Formula; Space group; System; Theory; Remark; Result
monoclinic HfO2; No. 14; Lu replacing Hf adjacent to S replacing O, charge 0, spin 1/2, on the O site with 3 Hf at a mean 2.08 Å, about C1 symmetry, nucleus: O with 3 Hf at 2.12 to 2.24 Å and 1 Lu at 2.29 Å, 2.89 Å from the atom with the most spin; HSE06; this charge is never the stable one; "smallest-magnitude principal value of the ¹⁷O hyperfine tensor -8.63 MHz; ¹⁷O A-tensor eigenvalue of intermediate magnitude -8.68 MHz; ¹⁷O A-tensor eigenvalue of largest magnitude -27.5 MHz; core-polarisation term of the isotropic ¹⁷O HFCC 5.07 MHz"
HfH(cyclo[CCHCHCHCH])Cp(NH) adsorbed on Hf/N-terminated HfN(100); -; -; RPBE//rev-vdW-DF2; the same calculation in rev-vdW-DF2 missed its lab check; energy of formation from Hf(s), CH4(g), NH3(g) and H2(g) 9.22 eV
(01-12) GaF3 with one additional GaF3 unit; -; reaction Ga* + F* + HNMe2(g) → Ga(NMe2)* + HF(g) at the added Ga atom (originally bonded to 6 F), lateral cell area of 2.01 nm²; r2SCAN+rVV10; "not checked against measurements; a state may be metastable"; energy change on ligand uptake -0.37 eV
adsorbate-free Ir (111) facet; -; "Mo atom (in Cl4Mo; bonded to 4 Cl, and to 2 Ir of the surface) of the adsorbed product of the step MoCl5 → MoCl4* + Cl*, at a coverage of 0.98/nm²"; r2SCAN ΔSCF on r2SCAN+rVV10 geometries; "not checked against measurements; the product may have lower forms; about the mean of a spin-split line; less sure for a transition metal in a compound"; "Mo 3d5/2 core-level shift vs. Mo bonded to 6 C in gaseous molybdenum hexacarbonyl (adsorbate-free surface work function added) -0.49 eV; initial-state part of the Mo 3d5/2 shift (relative to Mo bonded to 6 C in gaseous hexacarbonylmolybdenum, after adding the adsorbate-free surface's work function) 2.54 eV; final-state (screening) part of the Mo 3d5/2 shift (relative to Mo bonded to 6 C in gaseous hexacarbonylmolybdenum, after adding the adsorbate-free surface's work function) -3.03 eV"